When CdTi2 [I4/mmm] is calculated with MS0, the average DOS within approximately ±0.2 eV of the Fermi level is 0.625 states/eV per atom and the average band velocity magnitude at EF is 2.709 10⁵ m/s. We ran LDA on AlPt2Mg [P4/mmm] (constrained to the MgAu2Al lattice) and found that its average DOS within approximately ±0.2 eV of the Fermi level is 0.448 states/eV per atom and its average band velocity magnitude at EF is 7.117 10⁵ m/s. When ZnHfSc2N [P4/mmm] is calculated with N12, the average DOS within approximately ±0.2 eV of the Fermi level is 0.374 states/eV per atom. We ran PBEsol on PbGe [Pmm2] and found that its average DOS within approximately ±0.2 eV of the Fermi level is 0.179 states/eV per atom. When Zr2SSeTe2 [P3m1] is calculated with rVV10, the average DOS within approximately ±0.2 eV of the Fermi level is 0.218 states/eV per atom, the shear modulus (VRH average) is 18.37 GPa, the E_Hill is 46.24 GPa, the single-crystal elastic constant C11 is 84.63 GPa, the single-crystal elastic constant C12 is 21.29 GPa and the single-crystal elastic constant C13 is 14.24 GPa. When LaTiPt2Zn [I-4m2] (+0.75% biaxial strain in the (100) plane) is calculated with r2SCAN+SOC, the average DOS within approximately ±0.2 eV of the Fermi level is 0.953 states/eV per atom. When B2 AlNi [Pm-3m] (under uniaxial strain of -2% in the [110] direction) is calculated with HSE06, the average DOS within approximately ±0.2 eV of the Fermi level is 0.299 states/eV per atom, the average band velocity magnitude at EF is 9.616 10⁵ m/s, the E_strain is 3.152 meV atom⁻¹ and the σ (uniaxial, tension positive) is -4.304 GPa. We ran PBEsol on CoPtO2 delafossite and found that its average DOS within approximately ±0.2 eV of the Fermi level is 0.165 states/eV per atom, its average band velocity magnitude at EF is 6.289 10⁵ m/s, its shear modulus (VRH average) is 107.2 GPa, its E_Hill is 283.8 GPa, its single-crystal elastic constant C11 is 378.3 GPa and its single-crystal elastic constant C12 is 173.8 GPa. We ran HISS+SOC on In2Te [Cmcm] (+1% isotropic strain within the (100) plane) and found that its average DOS within approximately ±0.2 eV of the Fermi level is 0.277 states/eV per atom, its E_strain is 0.916 meV atom⁻¹ and its mean in-plane stress (negative in compression) is 0.513 GPa. When Lu3N2 [P-3m1] is calculated with HSEsol+SOC, the average DOS within approximately ±0.2 eV of the Fermi level is 0.233 states/eV per atom. We ran r2SCAN-L on Ru2YP2 [I4/mmm] and found that its average DOS within approximately ±0.2 eV of the Fermi level is 0.382 states/eV per atom. We ran r2SCAN on Au2Ge2BiSb [Pm] and found that its average DOS within approximately ±0.2 eV of the Fermi level is 0.429 states/eV per atom. We ran rVV10 on WTi2S2Se4 [Cm] and found that its average DOS within approximately ±0.2 eV of the Fermi level is 0.501 states/eV per atom, its shear modulus (VRH average) is 22.96 GPa, its E_Hill is 59.25 GPa and its Poisson's ratio (Hill) is 0.290. When Sn2YCa [P4/mmm] is calculated with LDA, the average DOS within approximately ±0.2 eV of the Fermi level is 0.648 states/eV per atom and the average band velocity magnitude at EF is 5.936 10⁵ m/s. We ran HSE06 on RhRuMnGe [F-43m] and found that its average DOS within approximately ±0.2 eV of the Fermi level is 0.338 states/eV per atom, its near-EF spin polarization is 61.15 %, its shear modulus (VRH average) is 106.2 GPa, its E_Hill is 273.4 GPa, its single-crystal elastic constant C11 is 343.9 GPa and its single-crystal elastic constant C12 is 148.8 GPa. When antiperovskite AuCa3N (under uniaxial strain of -1.2% in the [001] direction) is calculated with MS-PBEl, the average DOS within approximately ±0.2 eV of the Fermi level is 0.532 states/eV per atom, the E_strain is 1.191 meV atom⁻¹ and the σ (uniaxial, tension positive) is -1.246 GPa.